crystal	space group	system	method	result
GeSi	Pmna	-	PET-OMAD-S (machine-learned potential)	ΔHf 0.01 eV/atom
cubic indium nitride	-	(110) face, film 7.1 angstroms in thickness	PET-OMAD-S (machine-learned potential)	surface energy γ 1.44 J m-2